Computed values

Calculations on the (10$\bar{1}$0) surface of Ca$_3$PdIn$_3$Ge$_2$ (space group P$\bar{6}$2m) (12.6 Å film) with HSE06 yield a work function of 3.26 eV. With HSE06, we obtain for the (10-10) surface of La2Rh3Ge (space group P63/mmc) (4.9 Å film) a work function of 2.72 eV. Calculations on the (101) surface of CoIn$_2$ (space group I4/mcm) (6.3 Å film) with PBEsol yield a work function of 4.42 eV. With PBEsol, we obtain for the (111) surface of Pd$_2$Ni$_6$N (space group Fm$\bar{3}$m) (4.2 Å film) a work function of 5.26 eV. With HISS, we obtain for the (110) surface of Ba$_4$CaAg (space group P4/mmm) (5.8 Å film) a work function of 2.33 eV. With PBEsol, we obtain for a (010)-oriented slab of TiVO$_4$ (about 8 Å thick ({100} on the underlying tetragonal axes)) a work function of 4.59 eV. Calculations on an atomically thin sheet of IrNiSe$_4$ (space group C2/m) (1 layer) with HSEsol yield a work function of 5.63 eV. With PBEsol, we obtain for the (001) surface of PdCu2 (space group I4/mmm) (13.4 Å film) a work function of 4.55 eV. With r2SCAN, we obtain for the (111) surface of YbPt$_3$ (space group Pm$\bar{3}$m) (4.7 Å film) a work function of 3.91 eV. With PBEsol+D3(BJ), we obtain for the (100) surface of GaAl$_2$AsSb$_2$ (space group I$\bar{4}$m2) (6.4 Å film) (remark: doubtful) a work function of 4.86 eV. Calculations on the (100) surface of LaYBi (space group P4/nmm) (6.9 Å film) with LDA yield a work function of 3.33 eV. Calculations on the (110) surface of Ir$_4$Ni$_5$ (space group I4/mmm) (22.0 Å film) with r2SCAN+rVV10 yield a work function of 5.33 eV. Calculations on the (010) surface of Hf$_2$TiMoN$_2$ (space group Amm2) (3.7 Å film) with HSE06 yield a work function of 3.68 eV. Calculations on the (001) surface of MnGa$_{12}$ (space group Im$\bar{3}$) (3.7 Å film) with HSE06 (remark: doubtful) yield a work function of 4.09 eV. Calculations on the (110) surface of TiRh$_8$ (space group I4/mmm) (22.8 Å film) with r2SCAN+SOC yield a work function of 4.82 eV. With N12-SX, we obtain for the (100) surface of Sc$_2$Si$_3$ (space group Fdd2) (9.0 Å film) a work function of 3.43 eV. With HSE06, we obtain for a (11$\bar{2}$0)-oriented slab of LaCrAs$_2$ (about 8 Å thick (on the ordered crystal's own axes)) a work function of 3.65 eV. With LDA, we obtain for the (101) surface of YSc$_2$Ir$_3$ (space group P4/mmm) (12.3 Å film) a work function of 3.05 eV. With PBEsol, we obtain for a (110)-oriented slab of Sc$_2$FePt (about 11 Å thick) a work function of 4.00 eV. With r2SCAN+rVV10, we obtain for an atomically thin sheet of Zr$_3$TaSe$_8$ (space group R$\bar{3}$m) (2 layers) a work function of 5.12 eV. Calculations on the (100) surface of WPt$_2$Ni (space group I4/mmm) (7.6 Å film) with HSE06 yield a work function of 5.51 eV. Calculations on a (100) film of IrB (about 8 Å thick, with Pt for the outermost Ir) with HSE06 yield a work function of 5.17 eV. Calculations on a (001)-oriented slab of VSiO$_3$ (about 10 Å thick (on the ordered crystal's own axes)) with PBEsol (remark: not the ground state) yield a work function of 4.34 eV. With MS-B86bl, we obtain for the (010) surface of Cu$_7$Zn$_2$Ga$_2$ (space group Imm2) (10.8 Å film) a work function of 4.24 eV.